Simulation summary

formula, space group, case, method, result
SnSiO4, Cmmm, -, PET-OMat-S+D3(BJ) (machine-learned potential), lowest optical-branch frequency at the BZ center (negative for an imaginary mode) 118.4 cm⁻¹
Zn2SSe, P3m1, at 1 GPa, PET-OMat-S+D3(BJ) (machine-learned potential), lowest optical-branch frequency at the BZ center (negative for an imaginary mode) 42.65 cm⁻¹
Mg2BiCl, R3m, -, PBE+D3(BJ), lowest optical-branch frequency at the BZ center (negative for an imaginary mode) 75.01 cm⁻¹
Ba2CuO2Cl, R-3m, -1% biaxial strain in the (0001) plane, DFT-PBEsol, "lowest optical-branch frequency at the BZ center (negative for an imaginary mode) 43.38 cm⁻¹; orientationally averaged electronic relative permittivity ε_r,∞ 3.815; mean long-wavelength refractive index 1.953; optical birefringence (extraordinary minus ordinary) -0.090"
Ba2Sn2N3F3, Cm, -, PET-MAD-S 1.6 (machine-learned potential), lowest optical-branch frequency at the BZ center (negative for an imaginary mode) 53.81 cm⁻¹
Mo2Al, Fm-3m, -, PET-OMat-S (machine-learned potential), lowest optical-branch frequency at the BZ center (negative for an imaginary mode) -88.80 cm⁻¹
In3Cu5O4, C2, -, DFT-PBEsol, lowest optical-branch frequency at the BZ center (negative for an imaginary mode) 23.92 cm⁻¹
LiBiNF, R3m, -, PET-MAD-S 1.6+D3(BJ) (machine-learned potential), lowest optical-branch frequency at the BZ center (negative for an imaginary mode) 63.93 cm⁻¹
Pb3HfZr2O9, P3m1, +1.5% biaxial strain in the (0001) plane, DFT-PBEsol, "lowest optical-branch frequency at the BZ center (negative for an imaginary mode) 25.32 cm⁻¹; orientationally averaged electronic relative permittivity ε_r,∞ 5.987; mean long-wavelength refractive index 2.447; optical birefringence (extraordinary minus ordinary) -0.064"
AuPt, P4/mmm, -, CHGNet 0.3.0 (machine-learned potential), lowest optical-branch frequency at the BZ center (negative for an imaginary mode) 70.67 cm⁻¹
La2TiFeO6, Amm2, -, MACE-MPA-0 (machine-learned potential), lowest optical-branch frequency at the BZ center (negative for an imaginary mode) 31.11 cm⁻¹
Mg2ZnO3, P-3m1, "+3% uniaxial strain along [0001], other dimensions held", DFT-PBE, "lowest optical-branch frequency at the BZ center (negative for an imaginary mode) 112.6 cm⁻¹; orientationally averaged electronic relative permittivity ε_r,∞ 3.812; mean long-wavelength refractive index 1.952; optical birefringence (extraordinary minus ordinary) -0.003"
Ga3PAs2, P3m1, +0.75% biaxial strain in the (0001) plane, SevenNet-0 (machine-learned potential), lowest optical-branch frequency at the BZ center (negative for an imaginary mode) 58.90 cm⁻¹
AlCu, P4/mmm, +1% biaxial strain in the (110) plane, DFT-PBE, lowest optical-branch frequency at the BZ center (negative for an imaginary mode) 207.4 cm⁻¹
Ti2NbMoSi8, Pmm2, -, PET-OMat-S (machine-learned potential), lowest optical-branch frequency at the BZ center (negative for an imaginary mode) 55.88 cm⁻¹
germanium carbide (GeC), P3m1, -4.5% biaxial strain in the (0001) plane, DFT-PBEsol, "lowest optical-branch frequency at the BZ center (negative for an imaginary mode) 56.47 cm⁻¹; orientationally averaged electronic relative permittivity ε_r,∞ 7.744; mean long-wavelength refractive index 2.783; optical birefringence (extraordinary minus ordinary) 0.174"